DFT results

Calculations on a freestanding (010)-oriented ZrO2 thin film 6 cation layers thick, cut from the ferroelectric orthorhombic Pca2_1 phase (P ∥ c, 2 H2O(ads) per face, 27 Å² cell) with r²SCAN+rVV10 (remark: not checked against measurements) yield a vertical distance from cation layer 1 to cation layer 2, counted from the surface and averaged over the upper and lower faces of 2.323 angstrom, a vertical distance from cation layer 2 to cation layer 3, counted from the surface and averaged over the upper and lower faces of 2.705 angstrom and a vertical distance from cation layer 3 to cation layer 4, counted from the surface and averaged over the upper and lower faces of 2.349 angstrom.